We ran derived from HSE06, and from the study of a defect (r2SCAN, against HSE06's band edges, with one trapped carrier's self-interaction removed), and from the study of a defect (r2SCAN, against HSE06's band edges) on interstitial H in Ba2WO5 (Pnma) and found that its defect formation energy of hydrogen in the +1 charge state at the hydrogen donor transition level is 1.48 eV.

When interstitial H in Sr3O2(SO4) (Cmc21) is calculated with derived from HSE06, and from the study of a defect (r2SCAN, against HSE06's band edges), the defect formation energy of hydrogen in the +1 charge state at the hydrogen donor transition level is 1.12 eV.

We ran derived from HSE06, and from a hydrogen-like model (on r2SCAN's band mass), and from the study of a defect (r2SCAN, against HSE06's band edges) on H at an interstitial site (Hᵢ) in indium aluminum oxide (InAlO₃) (Pnma) and found that its defect formation energy of hydrogen in the +1 charge state at the hydrogen donor transition level is 1.91 eV.

We ran derived from HSE06, and from the study of a defect (r2SCAN, against HSE06's band edges, with one trapped carrier's self-interaction removed), and from the study of a defect (r2SCAN, against HSE06's band edges) on H at an interstitial site (Hᵢ) in magnesium scandium oxide (Mg₂Sc₂O₅) (Pbam) and found that its defect formation energy of hydrogen in the +1 charge state at the hydrogen donor transition level is 1.56 eV.

When interstitial H in CaTa2O6 (Pnma) is calculated with derived from HSE06, and from the study of a defect (r2SCAN, against HSE06's band edges), the defect formation energy of hydrogen in the +1 charge state at the hydrogen donor transition level is 1.64 eV.

We ran derived from HSE06, and from the study of a defect (r2SCAN, against HSE06's band edges) on H at an interstitial site (Hᵢ) in LiGaZrSn₂Ta₂O₁₃ (C222₁) and found that its defect formation energy of hydrogen in the +1 charge state at the hydrogen donor transition level is 1.67 eV.

When interstitial H in NaGaGeO4 (R3) is calculated with derived from HSE06, and from the study of a defect (r2SCAN, against HSE06's band edges, with one trapped carrier's self-interaction removed), and from the study of a defect (r2SCAN, against HSE06's band edges), the defect formation energy of hydrogen in the +1 charge state at the hydrogen donor transition level is 1.66 eV.

When H at an interstitial site (Hᵢ) in phenakite-type LiGaGeO₄ is calculated with derived from HSE06, and from the study of a defect (r2SCAN, against HSE06's band edges, with one trapped carrier's self-interaction removed), and from the study of a defect (r2SCAN, against HSE06's band edges), the defect formation energy of hydrogen in the +1 charge state at the hydrogen donor transition level is 1.92 eV.

When H at an interstitial site (Hᵢ) in monoclinic CaGa₂O₄ is calculated with derived from HSE06, and from the study of a defect (r2SCAN, against HSE06's band edges), the defect formation energy of hydrogen in the +1 charge state at the hydrogen donor transition level is 1.75 eV.

When H at an interstitial site (Hᵢ) in π-ErBO₃ is calculated with derived from HSE06, and from the study of a defect (r2SCAN, against HSE06's band edges) (remark: 4f levels left out), the defect formation energy of hydrogen in the +1 charge state at the hydrogen donor transition level is 2.32 eV.

When interstitial H in Li2Ga2TiGeO8 (P2221) is calculated with derived from HSE06, and from the study of a defect (r2SCAN, against HSE06's band edges, with one trapped carrier's self-interaction removed), and from the study of a defect (r2SCAN, against HSE06's band edges), the defect formation energy of hydrogen in the +1 charge state at the hydrogen donor transition level is 1.38 eV.

We ran derived from HSE06, and from the study of a defect (r2SCAN, against HSE06's band edges) on H at an interstitial site (Hᵢ) in SrSi₃O₇ (P2₁) and found that its defect formation energy of hydrogen in the +1 charge state at the hydrogen donor transition level is 1.83 eV.